At the DFT (r2SCAN) level, orthorhombic Y₂Zn₃Ga₅ [Ibam, #72] shows a heat of formation of -0.49 eV atom⁻¹.